According to DFT-HSE06, a regular O atom near the interface of amorphous HfO2 on amorphous InGaZnO4 (4.1 Å into the amorphous InGaZnO4 from interface 2, total charge +1, reaction: O-H → H on another O, sought towards the channel's middle) (remark: one path at one site in one model; the end is hardly a minimum; the products have a lower arrangement; not checked against measurements) has a reverse barrier of 0.00 eV and a ΔE_rxn of 0.68 eV.
According to DFT-HSE06, a Si dangling bond (backed by three O) near the interface of SiO2 on Si0.75Ge0.25(110) strained to Si (4.3 Å into the amorphous SiO2 from interface 2, total charge 0, reaction: Si• + H2 → Si-H + H) (remark: one path at one site in one model; the products have a lower arrangement; this method missed its lab check) has a reverse barrier of 0.07 eV.
At the HISS level, host O atom near the interface of a-HfO2 on a-InGaZn4O7 (2.0 Å into the amorphous InGaZn4O7 from interface 2, total charge +1, reaction: O-H → H on another O, sought towards the channel's middle) (remark: one path at one site in one model; not checked against measurements) shows a reverse barrier of 1.24 eV.
At the DFT-r2SCAN level, a Si dangling bond (backed by three N) near the interface of SiO2 on Si3N4 (2.0 Å into the amorphous Si3N4 from interface 1, total charge 0, reaction: Si-H → bare Si + H on a nearby anion) (remark: one path at one site in one model; the products have a lower arrangement; not checked against measurements) shows a reverse barrier of 1.35 eV and a ΔE_rxn of 1.97 eV.
At the ωB97M-V//r2SCAN+rVV10 level, the etch step *HfF4 + HCl(g) → *HfF4-Cl + H (on 1 O) (HCl splitting its H-Cl bond) on am-HfO2 with 6.7 F per nm² of surface (initial bond lengths at one Hf site: Hf–O 1.96, 2.03, 2.03 Å, Hf–F 2.16, 2.18, 2.25, 2.43 Å, cell area 1.19 nm²) (remark: not checked against measurements; a barrierless path may exist; a higher saddle may lie on the way; one patch of a glass that a learned potential made; one site of one small amorphous model; other bonds change too; the product isn't quite the equation's; the saddle covers only a later part of the step; the saddle covers only part of the step; the saddle may be that of another motion; the surface is metastable, as it has a lower form) shows a reverse barrier of 0.59 eV.
At the DFT-HSE06 level, a carbon dangling bond with three silicon back bonds near the interface between SiO2 and the polar surfaces of 4H-SiC (0.8 Å into the 4H-SiC from interface 2, the C face, (000-1), of 4H-SiC against SiO2, total charge +1, reaction: C-H → bare C + H in a nearby bond) (remark: one path at one site in one model; this method missed its lab check) shows a reverse barrier of 0.82 eV.
At the HISS level, an N dangling bond (backed by two Ga and one Al) near the interface of Si3N4 on the polar faces of Al0.25Ga0.75N (1.0 Å into the Al0.25Ga0.75N from interface 2, the N face, (000-1), of Al0.25Ga0.75N against Si3N4, total charge 0, reaction: N-H + H′2 → N-H′ + HH′) (remark: one path at one site in one model; an end point may not be fully relaxed; more than one step, with one saddle converged; the path dips below its end; not checked against measurements) shows a reverse barrier of 1.68 eV.
At the HSE06-D3(BJ)//r2SCAN+rVV10 level, the reaction SiH3* + H* → SiH2* + H2(g) (elimination from an adsorbed fragment; the group's H leaves with the other site's H) at two bonded surface atoms (Ge-SiH3 and Ge-H) on otherwise H-saturated Si(110) (in-plane supercell area 1.25 nm²) (remark: not checked against measurements; may be too high, as the path was followed without spin; the path's product lies well above the lowest) shows an Ea,rev (from adsorbed products) of 0.29 eV.